When the initial uptake of (tert-butyl)phosphine with no inhibitor on bare Si0.5Ge0.5(100), with buckled dimers (p(2×2)) versus amorphous SiO2 with 4.1 OH per nm² (precursor at 10 Pa) is calculated with transition-state theory on HSE06-D3(BJ)//r2SCAN+rVV10 (no better than guessing on published processes) (remark: r2SCAN+rVV10 missed its lab check on sticking probabilities; first steps on ideal surfaces, not a film's selectivity; one patch of a glass that a learned potential made; the limits are for a further step that takes 1 s or no time; the slab has a lower form; this approach missed its lab check on selectivity; uptake on SiO2 may be too low; uptake on bare SiGe may be too low), the lower limit of log10 of the uptake rate on bare SiGe over that on SiO2 (400 °C) is 15.7, the lower limit of log10 of the uptake rate on bare SiGe over that on SiO2 (500 °C) is 12.1, the lower limit of log10 of the uptake rate on bare SiGe over that on SiO2 (600 °C) is 9.3, the upper limit of log10 of the uptake rate on bare SiGe over that on SiO2 (400 °C) is 20.4, the upper limit of log10 of the uptake rate on bare SiGe over that on SiO2 (500 °C) is 18.4 and the upper limit of log10 of the uptake rate on bare SiGe over that on SiO2 (600 °C) is 16.8.